Compound, Method, Result
the gas-phase protolysis InCl2F + HF → InClF2 + HCl, ωB97X-D3(BJ), "r_In–F (new bond in product 1) 1.92 Å; BO_Mayer(In–F) of the new bond in product 1 0.89; Hirshfeld charge of In in the first product 0.87 e; H-Cl distance (new bond, second product) 1.28 Å; Mayer bond order (MBO) of the newly formed H–Cl bond in the second product 0.99"
exchange reaction InF3(g) + SiH2I2(g) → InF2I(g) + SiH2FI(g), ωB97X-D3(BJ), d(In-F) for the reacting bond of reactant 1 1.92 Å; In–F Mayer bond order in the first reactant (reacting bond) 0.91; q_Hirshfeld(In) in the first reactant 0.99 e; separation between the Si and I atoms of the second reactant's reacting bond 2.41 Å; second-reactant Mayer bond order for the Si–I bond that undergoes reaction 1.18; Hirshfeld (stockholder) charge of silicon in the second reactant 0.24 e
exchange reaction PtF6(g) + In(CH3)3(g) → Pt(CH3)F5(g) + In(CH3)2F(g), ωB97X-D3(BJ), "In-F distance (new bond, second product) 1.98 Å; Mayer bond order (MBO) of the newly formed In–F bond in the second product 0.78; Hirshfeld partial charge q(In) in the second product 0.68 e"